{"compound": "LiLaNi", "space_group": "#189", "method": "r2SCAN meta-GGA", "incompressibility [GPa]": 47}
{"compound": "Co2O3", "space_group": "#70", "method": "a search for hops corrected in HSE06 (with a learned potential, which alone relaxed some or all structures)", "HSE06 migration barrier of interstitial Cu along the lowest-energy path [eV]": 0.94}
{"compound": "SnTe", "space_group": "#198", "method": "r²SCAN+rVV10", "net spin moment [Bohr magnetons per atom]": 0.00}
{"compound": "ScMo3(11-21) surface", "space_group": "#156", "method": "r2SCAN meta-GGA", "surface energy σ [J m⁻²]": 2.46}
{"compound": "Re7MnB16(11-20) surface", "space_group": "#187", "system": "non-spin-polarized", "method": "r2SCAN meta-GGA", "surface energy σ [J m⁻²]": 3.71}
{"compound": "RbKTa2O6", "space_group": "Fm-3m", "method": "r2SCAN meta-GGA", "theoretical density [g/cc]": 7.49, "formation energy with respect to competing phases [meV per atom]": 14, "cohesive energy [eV per atom]": 6.33}
{"compound": "PF5", "space_group": "#194", "method": "r²SCAN+rVV10", "net spin moment [Bohr magnetons per atom]": 0.00}
{"compound": "AgBiS2", "space_group": "#152", "method": "r2SCAN meta-GGA", "r2SCAN electronic dielectric constant": 12.67}